First-principles data

PBEsol ΔSCF on r²SCAN+rVV10 geometries predicts that a C atom (bonded to 2 H, N and C) of intact adsorbed (3-aminopropyl)triethoxysilane on a-SiO2 with F coverage of 4.1 nm⁻² (at a coverage of 0.69/nm²) (remark: not checked against measurements; one small patch, and a learned potential made the glass; the surface is metastable, as it has a lower form) has a core-level C 1s binding-energy shift (relative to C bonded to 2 H, N and C in gaseous APTES) of 0.86 eV.